Computed values

We ran r2SCAN on orthorhombic Ag5 Al7 (space group Amm2, #38) and found that its nearest-neighbour Ag–Al distance is 2.70 Å and its first-neighbor distance r(Al–Al) is 2.78 Å.

We ran r²SCAN+U on PbCr3(BO3)4 (space group R32) and found that its Fermi-level DOS including spin-orbit effects is 0.03 per eV per atom.

We ran r²SCAN+U on Mg3Ti4(PO4)6 (space group P-1) and found that its average net Bader charge per Mg atom is 1.79 e, its average net Bader charge per Ti atom is 2.14 e, its average net Bader charge per P atom is 3.90 e and its average net Bader charge per O atom is -1.55 e.

We ran r2SCAN on Na2(OH)I (space group P21/m) and found that its conduction-band effective mass at 2° from the c axis is 0.33 m_0, its electron effective mass at 2° from the normal to the bc plane is 0.34 m_0 and its me*[010] is 0.39 m_0.

When rhombohedral Cu2 Mn1 Se8 Ti3 (space group R-3m, #166) is calculated with r2SCAN, the μ_Cu is -0.05 μB, the μ_Mn is 4.05 μB and the μ_Ti is 0.30 μB.

When KNa2VF6 (space group P21/c) is calculated with r²SCAN+U, the energy separation to the next valence band of the same spin is 0.00 eV.

We ran r²SCAN+rVV10 on tetragonal Ba5 P2 Pb1 (space group I4/mcm, #140) and found that its shear modulus μ is 17.2 GPa, its tensile modulus is 42.7 GPa, its Poisson's ratio σ is 0.24, its calculated density is 5.19 g/cm^3, its bulk modulus (K) is 26.8 GPa and its universal elastic anisotropy (AU) is 0.32.

We ran r2SCAN on tetragonal Al5 Co1 Mn1 (space group P4/mmm, #123) and found that its reflectivity for light of wavelength 450 nm is 50 %, its reflectivity for light of wavelength 550 nm is 50 %, its reflectivity for light of wavelength 633 nm is 55 % and its reflectivity for light of wavelength 650 nm is 56 %.

When monoclinic C2 F1 La2 (space group C2/c, #15) is calculated with r2SCAN, the average QTAIM atomic volume of La is 23.5 Å3, the average QTAIM atomic volume of C is 16.3 Å3 and the average QTAIM atomic volume of F is 16.5 Å3.

When hcp Pd is calculated with r2SCAN, the real part of the relative permittivity at 633 nm is -13 and the Im(ε) at 633 nm is 20.

We ran r2SCAN on hexagonal Ba1 Si3 (space group P6_3/mmc, #194) and found that its first-neighbor distance r(Si–Si) is 2.46 Å and its nearest-neighbour Ba–Si distance is 3.43 Å.

When monoclinic Au8 Ga1 Si2 (space group C2/m, #12) is calculated with r2SCAN, the absorption cross section per unit volume of a small sphere in water from 400 to 700 nm is 16 μm²/μm³ and the absorption cross section per unit volume of a small sphere in water from 700 to 1350 nm is 2.5 μm²/μm³.